Calculated properties

[ωB97M-V/SMD//B3LYP-D4 with no outer waters] [Hf(OH)(H2O)7]³⁺ in aqueous solution, dodecahedral, singlet: bond order between hafnium and coordinated OH⁻ from Wiberg analysis = 0.92, smallest Hf–O(water) Wiberg bond index (WBI) = 0.31, highest WBI among the Hf–H2O bonds = 0.41